r2SCAN+rVV10 with HSE06 band edges predicts that rhombohedral CuAlO<sub>2</sub>(01-12) with a hexagonal WSe<sub>2</sub>(0001) overlayer has a hole barrier from WSe<sub>2</sub> into CuAlO<sub>2</sub> of 0.68 eV and an electron barrier from CuAlO<sub>2</sub> into WSe<sub>2</sub> of -1.40 eV.